magnesium metasilicate post-perovskite [Cmcm, no. 63]
functional: GGA-PBEsol
remark: doubtful
directional harmonic mean hole mass ⟨1/m<sub>h</sub>*⟩⁻¹: 1.099 m0

hexagonal TiZnGa intermetallic [P6<sub>3</sub>/mmc, no. 194]
functional: GGA-PBEsol
elastic stiffness constant C<sub>33</sub>: 206.7 GPa
elastic stiffness constant C<sub>44</sub>: 95.84 GPa
Poisson's ratio (Voigt–Reuss–Hill average): 0.218
polycrystalline P-wave velocity: 5.925 km s⁻¹
speed of sound (shear waves, polycrystal): 3.556 km s⁻¹
Debye temperature from elastic constants: 477.0 K

CdI2-type vanadium ditelluride
functional: r²SCAN+rVV10
net spin moment: 0.42 μB/atom

cubic YOs<sub>2</sub> intermetallic [Fd-3m, no. 227]
functional: PET-MAD-S 1.6 (machine-learned potential)
V/N: 17.9 A^3/atom